According to HSE06, rhombohedral La4Y3ScTe8 (R-3m, rhombohedral) has a calculated band gap of 0.00 eV.

According to HSE06, triclinic Cu2FeSbO6 (P1, triclinic) has a calculated band gap of 3.02 eV.

At the HSE06 level, Sr5Nb5O17 (Pnnm) shows a calculated band gap of 0.00 eV.

According to r²SCAN+rVV10, trigonal AmTc2O8 (P-3m1, trigonal) has a calculated band gap of 0.00 eV.

According to r²SCAN+rVV10, Cs2NbNiS4 (Fddd) has a calculated band gap of 0.64 eV.

According to r2SCAN, tetragonal SrPtZn (P4/nmm, tetragonal) has a calculated band gap of 0.00 eV.

At the HSE06 level, ScVF6 (Fm-3m) shows a calculated band gap of 3.56 eV.

According to HSE06, tetragonal BaMnPdAs2 (I-4m2, tetragonal) has a calculated band gap of 0.00 eV.